Calculated properties

Compound; Symmetry; Case; Functional; Result
VNb2N3; R32; [1-100] axis strained uniaxially by +1.6%; DFT (r2SCAN); "mean density of states in a window of roughly ±0.2 eV centred on EF 0.101 states/eV per atom; E(ε) − E(0) 3.607 meV per atom; σ (uniaxial, tension positive) 7.423 GPa"
SnZnCu2O4; P1; -; hybrid DFT (HSE06); formation energy per atom -1.19 eV per atom
ordered Ba0.8Ca0.2Te; R-3m; -; DFT (r2SCAN); CBM effective mass 0.38 mₑ
Y2VCo2; Immm; -; DFT-PBEsol; atomic volume 17.5 A^3/atom